DFT results

Formula  Symmetry  System  Theory  Result
Hf1 O6 Sr2 Ti1  Pmm2  +3% biaxial strain in the (010) plane  r2SCAN meta-GGA  longest distance from Ti to its first shell of neighbours 2.365 Å; strain normal to the (010) plane -1.681 %
O6 Si2 Ti1  C222  +0.75% biaxial strain in the (001) plane  DFT (PBEsol)  longest distance from Ti to its first shell of neighbours 1.803 Å; strain normal to the (001) plane -0.921 %
Hf3 N4 Ti1  Pmm2  -  r2SCAN meta-GGA  longest distance from Ti to its first shell of neighbours 2.217 Å
C1 Hf1 N1 Ti1  Cm  -1.5% uniaxial strain along [010]  DFT (PBEsol)  longest distance from Ti to its first shell of neighbours 2.262 Å; mean transverse strain 0.329 %
Hf2 O6 Ti1  Immm  at 4 GPa  DFT (PBEsol)  longest distance from Ti to its first shell of neighbours 2.116 Å; change in volume -1.465 %
Ge1 Pt3 Si3 Ti1  Pm  +2% uniaxial strain along [010]  DFT (PBEsol)  longest distance from Ti to its first shell of neighbours 2.945 Å; mean transverse strain -0.688 %
O4 Ti1 W1  Cmmm  -0.75% biaxial strain in the (001) plane  DFT (PBEsol)  longest distance from Ti to its first shell of neighbours 1.981 Å; strain normal to the (001) plane 0.706 %
Hf3 N8 Ti5  P2/m  +3% biaxial strain in the (001) plane  r2SCAN meta-GGA  longest distance from Ti to its first shell of neighbours 2.271 Å; strain normal to the (001) plane -2.013 %
Al1 Cu1 Ti2  Cmmm  +1.2% uniaxial strain along [100]  r2SCAN meta-GGA  longest distance from Ti to its first shell of neighbours 2.884 Å; mean transverse strain -0.364 %